| Crystal | Case | Theory | Remark | Result |
|---|---|---|---|---|
| amorphous oxide of Ga and Zn in the atomic ratio 1:1 | Zn atom (neighbours O at 1.91, 1.94, 1.97 and 2.47 Å; nearest metal Ga at 2.80 Å; 2.73 Å from the defect) at an O vacancy (charge +2; the missing O was bonded to 2 Ga and 1 Zn; nearest metals Ga at 2.0 Å, Ga at 2.4 Å, Zn at 2.7 Å, Ga at 3.5 Å and Ga at 3.7 Å) | HSE06 on r2SCAN geometries | such values missed their lab check; a learned potential made the glass | ⁶⁷Zn quadrupolar coupling constant C_Q 39.1 MHz; electric field gradient asymmetry parameter 0.49 |
| amorphous Ga-Zn oxide (Ga:Zn = 1:2) | Zn atom (bonded to 4 O at 1.93 to 2.06 Å), defect-free, quenched sample 4 | r2SCAN with semicore states | such values missed their lab check; a learned potential made the glass; the sign means little, as η is near 1 | ⁶⁷Zn quadrupolar coupling constant C_Q -18.8 MHz |
| amorphous oxide of In and Zn in the atomic ratio 1:2 | Zn atom (bonded to 4 O; 3.62 Å from the defect) (the lower in coupling of 2 such) at interstitial H (charge -1; as H on metal; nearest metals Zn at 1.7 Å, Zn at 1.7 Å, Zn at 2.6 Å, Zn at 2.7 Å and Zn at 2.9 Å) | HSE06 on r2SCAN geometries | such values missed their lab check; a learned potential made the glass; usually not the lowest form at this charge; includes a lasting rearrangement of the glass | ⁶⁷Zn quadrupolar coupling constant C_Q -11.7 MHz |
| amorphous oxide of Ga and Zn in the atomic ratio 2:1 | Zn atom (bonded to 5 O; to 6 O without the defect; 3.01 Å from the defect) at an O vacancy holding two H (charge 0; as two H on metals; the missing O was bonded to 2 Ga and 2 Zn; nearest metals Ga at 2.2 Å, Ga at 2.4 Å, Zn at 2.5 Å, Zn at 2.6 Å and Ga at 3.6 Å) | DFT (r2SCAN) | such values missed their lab check; a learned potential made the glass | ⁶⁷Zn quadrupolar coupling constant C_Q 21.0 MHz; electric field gradient asymmetry parameter 0.56 |
| amorphous oxide of In and Zn in the atomic ratio 1:3 | Zn atom (bonded to 4 O at 1.92 to 2.00 Å) (the lower in coupling of 2 such), non-defective cell, melt-quench realization 7 | r2SCAN with semicore states | such values missed their lab check; a learned potential made the glass | ⁶⁷Zn quadrupolar coupling constant C_Q 16.3 MHz |
| amorphous Ga-Zn oxide (Ga:Zn = 1:5) | Zn atom (neighbours O at 1.80, 1.84 and 2.06 Å; nearest metal Ga at 2.75 Å; 2.06 Å from the defect) at an O vacancy (charge +2; the missing O was bonded to 1 Ga and 3 Zn; nearest metals Ga at 2.0 Å, Zn at 2.1 Å, Zn at 2.6 Å, Zn at 2.7 Å and Ga at 3.2 Å) | HSE06 on r2SCAN geometries | such values missed their lab check; a learned potential made the glass; the sign means little, as η is near 1 | ⁶⁷Zn quadrupolar coupling constant C_Q -53.0 MHz; electric field gradient asymmetry parameter 0.98 |
| amorphous InGaZnO_x (In/Ga/Zn molar ratio 2/1/3) | Zn atom (bonded to 4 O at 1.99 to 2.10 Å), non-defective cell, melt-quench realization 6 | r2SCAN with semicore states | such values missed their lab check; a learned potential made the glass | ⁶⁷Zn quadrupolar coupling constant C_Q -22.1 MHz |
| amorphous In-Ga-Zn oxide (In:Ga:Zn = 1:3:6) | Zn atom (bonded to 4 O at 1.92 to 2.05 Å), defect-free, quenched sample 8 | LAK on r2SCAN geometries | such values missed their lab check; a learned potential made the glass | ⁶⁷Zn quadrupolar coupling constant C_Q 17.5 MHz |